DFT results

According to DFT (r2SCAN), tetragonal Pb2YFe3O8 (lead yttrium iron oxide) [No. 123] has a crystallographic density Dx of 7.489 g/cm3, a mean distance to the closest neighbouring atom of 2.072 Å, an a of 3.861 Å, a lattice constant c of 11.88 Å and an average distance from the Pb site to its 12 nearest neighbors of 2.904 Å.

At the DFT (r2SCAN) level, orthorhombic ZrTaPd8 intermetallic [No. 65] shows a crystallographic density Dx of 11.80 g/cm3, a mean distance to the closest neighbouring atom of 2.789 Å, an a of 4.031 Å, a b of 19.43 Å, a lattice constant c of 4.038 Å and an average distance from the Pd site to its 12 nearest neighbors of 2.817 Å.

According to r²SCAN+D3(BJ), C3H3FN2O3 [P21/m] has a crystallographic density Dx of 1.764 g/cm3, a mean distance to the closest neighbouring atom of 1.226 Å, an a of 6.412 Å, a b of 5.967 Å, a lattice constant c of 6.653 Å and a conventional-cell β of 97.45 °.

According to DFT (r2SCAN), monoclinic Sr2CdAuZn4 intermetallic [No. 6] has a crystallographic density Dx of 7.021 g/cm3, a mean distance to the closest neighbouring atom of 2.773 Å, an a of 4.795 Å, a b of 6.877 Å, a lattice constant c of 5.863 Å and a conventional-cell β of 114.1 °.

According to DFT (r2SCAN), monoclinic Mn2NbTe4 (manganese niobium telluride) [No. 12] has a crystallographic density Dx of 6.564 g/cm3, a mean distance to the closest neighbouring atom of 2.809 Å, an a of 14.45 Å, a b of 3.982 Å, a lattice constant c of 7.239 Å and a conventional-cell β of 120.0 °.

According to DFT (PBEsol), tetragonal Ta8Cr intermetallic [No. 139] has a crystallographic density Dx of 16.29 g/cm3, a mean distance to the closest neighbouring atom of 2.760 Å, an a of 9.731 Å, a lattice constant c of 3.229 Å and an average distance from the Ta site to its 8 nearest neighbors of 2.816 Å.

At the DFT (r2SCAN) level, CrNi3S4 [P-43m] shows a crystallographic density Dx of 4.273 g/cm3, a mean distance to the closest neighbouring atom of 2.179 Å, an a of 5.174 Å and an average distance from the Cr site to its 4 nearest neighbors of 2.158 Å.

According to rev-vdW-DF2, CrS2 [P-3m1] has a crystallographic density Dx of 3.838 g/cm3, a mean distance to the closest neighbouring atom of 2.339 Å, an a of 3.309 Å, a lattice constant c of 5.300 Å and an average distance from the Cr site to its 6 nearest neighbors of 2.339 Å.

According to DFT (r2SCAN), tetragonal Co5WSi4 (cobalt tungsten silicide) [No. 123] has a crystallographic density Dx of 8.968 g/cm3, a mean distance to the closest neighbouring atom of 2.367 Å, an a of 2.740 Å, a lattice constant c of 14.57 Å and a mean distance between the Co site and its first-shell neighbors of 2.368 Å.

According to DFT (PBEsol), Rh3Ni [P63/mmc] has a crystallographic density Dx of 11.81 g/cm3, a mean distance to the closest neighbouring atom of 2.608 Å, an a of 5.286 Å, a lattice constant c of 4.269 Å and an average distance from the Ni site to its 12 nearest neighbors of 2.628 Å.

According to DFT (r2SCAN), YSc4Ni5 [P4/mmm] has a crystallographic density Dx of 5.733 g/cm3, a mean distance to the closest neighbouring atom of 2.729 Å, an a of 3.202 Å, a lattice constant c of 15.88 Å and a mean distance between the Ni site and its first-shell neighbors of 2.905 Å.

According to hybrid DFT (HSE06), rhombohedral In3SrBa2Ge3H3 [No. 146] has a crystallographic density Dx of 5.519 g/cm3, a mean distance to the closest neighbouring atom of 2.305 Å, an a of 7.807 Å, a lattice constant c of 15.87 Å and an average distance from the Ge site to its 3 nearest neighbors of 2.684 Å.

According to DFT (PBEsol), tetragonal Co5Al4Pb intermetallic [No. 123] has a crystallographic density Dx of 8.191 g/cm3, a mean distance to the closest neighbouring atom of 2.490 Å, an a of 2.874 Å, a lattice constant c of 14.96 Å and an average distance from the Pb site to its 8 nearest neighbors of 2.788 Å.

At the r²SCAN+rVV10 level, PbSb2S4 [R-3m] shows a crystallographic density Dx of 5.537 g/cm3, a mean distance to the closest neighbouring atom of 2.772 Å, an a of 3.965 Å, a lattice constant c of 38.25 Å and an average distance from the Sb site to its 6 nearest neighbors of 2.784 Å. In experiments on PbSb2S4 (zinckenite, P63), the density is 5.21 g/cm³ (natural mineral, specific gravity).

According to DFT (r2SCAN), tetragonal AlTiTaO6 (aluminum titanium tantalum oxide) [No. 102] has a crystallographic density Dx of 6.279 g/cm3, a mean distance to the closest neighbouring atom of 1.924 Å, an a of 4.578 Å, a lattice constant c of 8.880 Å and an average distance from the Ti site to its 6 nearest neighbors of 1.966 Å.

At the DFT (PBEsol) level, LaCoAs2 [P4/nmm] shows a crystallographic density Dx of 7.437 g/cm3, a mean distance to the closest neighbouring atom of 2.623 Å, an a of 3.894 Å, a lattice constant c of 10.24 Å and a mean distance between the As site and its first-shell neighbors of 2.739 Å.